DFT results

HSE06 gives nitrogen on the oxygen site (N_O) in BiMgVO₅ in No. 14 (crystallographic site 4e, x/a = 0.3, y/b = 0.57, z/c = 0.83) a (2+/0) level relative to the valence band maximum of 1.26 eV, a (2+/0) level's depth below the conduction band minimum of 3.14 eV, a (0/1-) level relative to the valence band maximum of 1.69 eV and a (0/1-) level's depth below the conduction band minimum of 2.71 eV.